First-principles data

A C atom (bonded to H, 2 C and Ru; one of 7 alike) of intact adsorbed Ru(EtCp)2 on amorphous HfO₂ with a surface fluorine density of 6.7 nm⁻² (coverage 0.84 per nm²) was studied in r2SCAN ΔSCF on r2SCAN+rVV10 geometries (remark: not checked against measurements; one small patch, and a learned potential made the glass; the surface is metastable, as it has a lower form), where its core-level C 1s binding-energy shift (relative to C bonded to H, 2 C and Ru in gaseous Ru(EtCp)2, a mean over 7 such atoms) equals 0.25 eV, its initial-state part of the C 1s shift (relative to C bonded to H, 2 C and Ru in gaseous Ru(EtCp)2, a mean over 7 such atoms) equals 1.08 eV and its final-state (screening) part of the C 1s shift (relative to C bonded to H, 2 C and Ru in gaseous Ru(EtCp)2, a mean over 7 such atoms) equals -0.83 eV.

A C atom (in C12H30HfN3; bonded to 2 H, N and C; one of 6 alike) of the adsorbed product of the step N-H* + Hf(NEt2)4 → N-Hf(NEt2)3* + HNEt2 on β-Si₃N₄ (0001) with surface densities of 6.0 nm⁻² for NH₂ and 6.0 nm⁻² for NH (coverage 0.67 per nm²) was studied in r2SCAN ΔSCF on r2SCAN+rVV10 geometries (remark: not checked against measurements; the product may have lower forms), where its core-level C 1s binding-energy shift (relative to C bonded to 2 H, N and C in gaseous Hf(NEt2)4, a mean over 8 such atoms) equals -1.26 eV, its initial-state part of the C 1s shift (relative to C bonded to 2 H, N and C in gaseous Hf(NEt2)4, a mean over 8 such atoms) equals -0.46 eV and its final-state (screening) part of the C 1s shift (relative to C bonded to 2 H, N and C in gaseous Hf(NEt2)4, a mean over 8 such atoms) equals -0.80 eV.

A C atom (in C4H13N2Si; bonded to 3 H and N; one of 4 alike) of the adsorbed product of the step O-H* + SiH(NMe2)3 → O-SiH(NMe2)2* + HNMe2 on amorphous SiO₂ with 4.1 OH groups/nm² (coverage 0.69 per nm²) was studied in r2SCAN ΔSCF on r2SCAN+rVV10 geometries (remark: not checked against measurements; one small patch, and a learned potential made the glass; the surface is metastable, as it has a lower form; the product may have lower forms), where its shift in carbon 1s binding energy from that of carbon bonded to 3 H and N in tris(dimethylamino)silane vapour equals 0.17 eV.

Within PBEsol ΔSCF on r2SCAN+rVV10 geometries, a C atom (bonded to 2 H and 2 C; one of 5 alike) of intact adsorbed (1,5-cyclooctadiene)(ethylcyclopentadienyl)iridium on bare Ir(111) (coverage 0.63 per nm²) (remark: not checked against measurements; partly dissociated, with a bond stretched by over 18%) is found to have a core-level C 1s binding-energy shift (relative to C bonded to 2 H and 2 C in gaseous Ir(EtCp)(cod), a mean over 5 such atoms, after adding the adsorbate-free surface's work function) of -0.31 eV.

A C atom (bonded to 3 H and C; one of 8 alike) of intact adsorbed Hf(OiPr)4 on amorphous Al₂O₃ with 7.2 OH groups/nm² (coverage 0.45 per nm²) was studied in HSE06 ΔSCF on r2SCAN+rVV10 geometries (remark: not checked against measurements; one small patch, and a learned potential made the glass; the surface is metastable, as it has a lower form), where its core-level C 1s binding-energy shift (relative to C bonded to 3 H and C in gaseous Hf(OiPr)4) equals -0.72 eV.

A C atom (in C2H5; bonded to 3 H and C, and to Zr of the surface) of the adsorbed product of the step ZnEt* → Zn* + Et* (earlier: ZnEt2 dissociates at its bond to Et) on bare monoclinic ZrO2(-111) (coverage 0.75 per nm²) was studied in PBEsol ΔSCF on r2SCAN+rVV10 geometries (remark: not checked against measurements; the product may have lower forms), where its C 1s XPS binding-energy shift relative to C bonded to 3 H and C in gaseous diethylzinc (DEZ) equals -0.87 eV.